With r²SCAN-D4/SMD//B3LYP-D4 with 12 explicit outer waters, we obtain for the aqueous equilibrium [Co(H2O)6]²⁺ + NO3⁻ ⇌ [Co(NO3)(H2O)5]⁺ + H2O (ligand, in any protonation state: nitrate) (remark: the same calculation in ωB97M-V/SMD missed its lab check; the method's mean absolute error on like measurements is 1.9 log units) a log K for binding at 25 °C of 1.3. Calculations on the gas-phase dissociative ionization e⁻ + AlMe3(OMe2) → AlMe2(OMe2) + CH3⁺ + 2 e⁻ with r²SCAN-D4//ωB97X-D3(BJ) (remark: not checked against measurements) yield a thermodynamic energy threshold E$_{thr}$ at 0 K of 13.54 eV. With harmonic transition-state theory on optB88-vdW//rev-vdW-DF2, we obtain for the reaction MoI2* → MoI* + I* on Si-terminated tetragonal MoSi2(112) (remark: the same calculation in rev-vdW-DF2 missed its lab check on barriers) a log10 k$_f$(200 °C) in s⁻¹ of 8.7, a log10 k$_f$(300 °C) in s⁻¹ of 9.3, a log10 k$_f$(400 °C) in s⁻¹ of 9.8 and a log10 of the backward rate constant in site⁻¹ s⁻¹ at 300 °C and unit coverages of 10.1. Calculations on an As• defect bonded to one each of Al, Ga and In near the Al2O3/In0.5Ga0.5As(001) (As-terminated) interface (0.8 Å into the In0.5Ga0.5As from interface 2, the lower As-terminated (001) face of In0.5Ga0.5As against Al2O3) with hybrid DFT (HSE06) (remark: one site in one model; one charge is only metastable; the defect moves or rebonds away from this site; the carrier is trapped on other atoms nearby; this method failed its lab check on Si and SiC) yield a (+1/0) charge transition level above the VBM of In$_{0.5}$Ga$_{0.5}$As of 0.60 eV, a distance below the In$_{0.5}$Ga$_{0.5}$As CBM of the Fermi level at which charge states +1 and 0 have equal formation energy of -0.08 eV, an E(+1/0) − E$_V$, with E$_V$ of amorphous Al$_2$O$_3$ of 4.18 eV and a thermodynamic transition level (+1/0), energy below the conduction band minimum of amorphous Al$_2$O$_3$ of 1.26 eV. With ωB97M-V//ωB97X-D3(BJ), we obtain for the gas-phase dissociation RhCp(PF3)⁺ → RhCp⁺ + PF3 (remark: not checked against measurements) a ΔE$_{diss}$(0 K) of 1.53 eV. Calculations on the reaction [C5H7O2]* + Ru(tmm)(CO)3 → [C5H7O2]Ru(tmm)(CO)2* + CO (Ru(tmm)(CO)3 = tricarbonyl(trimethylenemethane)ruthenium) at a full inhibitor layer of acetylacetone (enol) (bound by Hacac → C5H7O2* + ½ H2; 3.3 per nm²) on bare molybdenum(110) (1.54 nm² cell, gas at 10 Pa) with transition-state theory on optB88-vdW//r²SCAN+rVV10 (remark: not checked against measurements; a higher saddle may lie on the way; an unconfirmed saddle; with estimated vibrations) yield a log10 of the net turnover frequency in s⁻¹ at 150 °C, neglecting competing reactions of -27.9, a log10 of the net turnover frequency in s⁻¹ at 250 °C, neglecting competing reactions of -23.1 and a log10 of the net turnover frequency in s⁻¹ at 350 °C, neglecting competing reactions of -19.9. Calculations on an ordered monolayer of the phosphonic acid C6H7O3P (R-PO(OH)2 → RPO3H* + H*, R = phenyl, H* on a surface anion) on bare monoclinic HfO2(-111) with rev-vdW-DF2 (remark: not checked against measurements; a small difference, which magnifies errors; at one density or more, a proton has passed between the heads, so the equation gives their average form; at one density or more, protons moved, so the layer isn't quite the equation's product) yield a ΔE per added molecule (2.29 → 4.58 molecules/nm², ΔE < 0 favorable) of -1.9 eV. Calculations on the Ru(CH$_2$CHCHCH$_2$)(CO)$_3$/O$_2$ thermal ALD process for Ru on Ru(0001) (doses: 10 Pa for 2 s then 100 Pa for 10 s, with 5 s purges) with a mean-field microkinetic model on rev-vdW-DF2 (worse than guessing on published processes) (remark: this model missed its lab check; the precursor already loosens a ligand as it lands; the model has no sink for the precursor's carbon, so any that stays limits growth; no sign that the precursor is stable; rests on which adsorbates are assumed to crowd each other; the precursor may go on decomposing, so the real window may end far lower; the film may be impure) yield a highest temperature of the ALD window, scanned from 50 to 400 °C of 400 °C. Calculations on a C atom (in C6H10; bonded to 2 H and 2 C; one of 2 alike) of reacted 3-hexyne (inserted into a surface Si-N bond) on amorphous Si3N4 with 4.3 NH2 and 4.3 NH per nm² (coverage 0.86 per nm²) with r²SCAN+rVV10 (remark: one small patch, and a learned potential made the glass; the surface is metastable, as it has a lower form; other products may be lower) yield an internuclear distance of the carbon-hydrogen bond of 1.10 Å, a minimum bond distance r$_{min}$(C–C) of 1.51 Å, a d$_{max}$(C–C) of 1.53 Å and a height h above the top non-H atom of the adsorbate-free slab of 0.8 Å. Calculations on an O atom (neighbours Ga at 1.85 Å (which has 4 O), Ga at 1.96 Å (5 O), Zn at 2.08 Å (5 O), In at 2.19 Å (5 O)) in a-InGaZnO (In:Ga:Zn = 1:2:1) (defect-free, quenched sample 2, 1 eV broadening, energy scale calibrated to ZnO's measured peak) with r²SCAN with half a core hole (remark: such values missed their lab check; a learned potential made the glass) yield an O K-edge XANES onset energy at σ = 0.25 Mb of 532.59 eV, an O K-edge absorption centroid position in the 528–548 eV window of 539.36 eV, an energy of the 1st of 3 peaks in the oxygen K-edge X-ray absorption spectrum of 535.5 eV, an O K-edge XAS peak position (peak 2 of 3) of 537.3 eV and an O K-edge XANES peak position (peak 3 of 3) of 541.9 eV. Calculations on F in an interstitial position in ZrSi$_2$ (zirconium silicide) (Cmcm) with DFT (r2SCAN) (remark: a host atom left its site as it relaxed) yield a relaxation volume in a 216-site supercell of 15.1 Å^3, a minimum interatomic distance between the defect atom and Si of 1.71 Å and a net atomic charge of the F defect atom from Bader analysis of -0.97 e. With ωB97X-D3(BJ), we obtain for gaseous SnMe(OH)⁺ (doublet, cation of: hydroxo(methyl)tin) a tin–carbon distance of 2.213 Å, a tin–oxygen distance of 1.908 Å and a bond angle ∠(C–Sn–O) of 103 degrees. Calculations on an excess Cu atom in non-crystalline La$_2$Hf$_2$O$_7$ (charge 0, mean over cells) with DFT (r2SCAN) (remark: a learned potential made the glass; charge or spin leaves the guest in some cells) yield an atoms-in-molecules charge of Cu at the migration TS of 0.48 e, a N↑ − N↓ at the saddle point of migration of 1 μ_B, a nearest-neighbor distance of Cu at the transition state of migration of 1.81 Å and an E$_{strain}$(TS) of the amorphous host, migration of 1.84 eV. With B3LYP-D4/C-PCM, we obtain for the second transition state in the aqueous cleavage of the B-O bond of [B(OH)3-OSiH3]⁻ (a cluster model of borosilicate glass) by acid hydrolysis with H3O⁺ (3 further explicit waters, etchant at 1 mol/L, dissociative path; at this point: B-O forms) a distance between the central B and the leaving O of 3.786 Å, a magnitude of the imaginary vibrational frequency of 235 cm-1, a B···O distance for the bond being formed of 2.020 Å and an angle between the forming bond and the leaving-group bond of 45 degrees. Calculations on an O atom (bonded to 2 Ga and 2 Zn; 3.25 Å from the defect) at interstitial H (charge +1; as a hydroxyl; nearest metals Ga at 2.4 Å, Zn at 2.6 Å, In at 2.7 Å, Ga at 2.8 Å and In at 2.9 Å) in a-InGaZnO (In:Ga:Zn = 2:2:1) with LAK on r²SCAN geometries (remark: such values missed their lab check; a learned potential made the glass) yield an oxygen-17 quadrupolar coupling C_Q of -2.52 MHz. Calculations on an O atom (bonded to 1 In, 1 Ga and 1 Zn; 3.63 Å from the defect) at interstitial H (charge -1; as a hydroxyl; nearest metals Zn at 2.5 Å, Ga at 2.8 Å, In at 2.9 Å, Zn at 3.0 Å and Ga at 3.1 Å) in non-crystalline InGaZnO$_4$ formed by cooling at 270 kelvin per picosecond with LAK on r²SCAN geometries (remark: such values missed their lab check; a learned potential made the glass; metals trap two of the electrons, and in HSE06 such forms are almost never as stable as charge +1; includes a lasting rearrangement of the glass) yield an oxygen-17 quadrupolar coupling C_Q of 4.59 MHz. With transition-state theory on ωB97M-V//r²SCAN+rVV10 with a CCSD(T) cluster correction, we obtain for the reaction Si-H* + SiH2I2 → Si-SiH2I* + HI (ligand exchange on a hydrogen-ended surface) on Si(100)-(2×1), with one H on each dimer atom (1.18 nm² cell) (remark: not checked against measurements) a log₁₀ of the rate of crossing the barrier from the gas, per free site, in s⁻¹, at p = 1 Torr and T = 100 °C of -16.3, a log₁₀ of the rate of crossing the barrier from the gas, per free site, in s⁻¹, at p = 1 Torr and T = 200 °C of -12.7, a log₁₀ of the rate of crossing the barrier from the gas, per free site, in s⁻¹, at p = 1 Torr and T = 300 °C of -10.3, a log₁₀ of the rate of crossing the barrier from the gas, per free site, in s⁻¹, at p = 1 Torr and T = 400 °C of -8.5, a log10[k(100 °C)/s⁻¹], starting from the adsorbed state of -9.8 and a log10[k(200 °C)/s⁻¹], starting from the adsorbed state of -5.0. With harmonic transition-state theory on RPBE//rev-vdW-DF2, we obtain for Cl* + H$_2$O* → OH* + HCl* on Si-terminated NiSi$_2$(111) (remark: a lower minimum lies just before the saddle) a log10 of the forward rate constant in site⁻¹ s⁻¹ at 200 °C and unit coverages of 10.6, a log10 of the forward rate constant in site⁻¹ s⁻¹ at 300 °C and unit coverages of 10.8 and a log10 of the forward rate constant in site⁻¹ s⁻¹ at 400 °C and unit coverages of 10.9. With PBE0-D4//rev-vdW-DF2, we obtain for solid Al(C2H6Te)Br3 (C2H6Te has SMILES C[Te]C) (molecular crystal, space group Pbcm, 4 formula units per primitive cell) (remark: the same calculation in rev-vdW-DF2 missed its lab check on differences between like compounds) a sublimation energy at 0 K without ZPE of 111.5 kJ/mol, a ΔH$_{subl}$ at T = 298 K of 106.4 kJ/mol and a static sublimation energy (D4 dispersion term only) of 95.1 kJ/mol. Calculations on a free-standing ZrO$_2$ slab (parent phase: tetragonal P42/nmc, orientation: (101), cation layers: 6) (indexed on a 3.6 × 3.6 × 5.2 Å cell, bare, doped with 1 La for Zr and 1 interstitial H per 45 Å² cell, dopants in the second cation layer) with r²SCAN on r²SCAN+rVV10 geometries (remark: not checked against measurements) yield an energy to dissolve hexagonal La$_2$O$_3$ along with H$_2$O in the host and precipitate monoclinic ZrO$_2$ of -0.068 eV per La and a Δ(E$_{vac}$,near − E$_{vac}$,far) on doping (faces near to and far from the dopants) of 0.02 eV. Calculations on Si on Mo's site in free-standing monolayer 2H-MoTe2 with hybrid DFT (HSE06) (remark: the defect holds the carrier little better than the perfect sheet does; such values missed their lab check) yield an ε(-/2-) − E$_v$ of 1.58 eV, an E$_c$ − ε(-/2-) of -0.01 eV and an absolute (-1/-2) transition level (vacuum level = 0) of -3.64 eV. Calculations on Ti(OiPr)4 adsorbed on a free monolayer of MoS2, with one top S in 16 missing (coverage 0.72 per nm², intact) with r²SCAN+rVV10 (remark: not checked against measurements) yield a binding energy to the surface (negative if bound) of -1.07 eV. With ωB97X-D3(BJ), we obtain for gaseous GaCl(OMe) (name: chloro(methoxo)gallium) a gallium–chlorine distance of 2.158 Å, a gallium–oxygen distance of 1.789 Å and a bond angle ∠(Cl–Ga–O) of 114 degrees. Calculations on gaseous CH3CF2⁻ (singlet, anion of: 1,1-difluoroethyl radical) with ωB97X-D3(BJ) yield an internuclear distance of the C–F bond of 1.459 Å, a C–C interatomic distance of 1.527 Å, a shortest bond distance r(C–H) of 1.095 Å and a largest bond distance r(C–H) of 1.106 Å.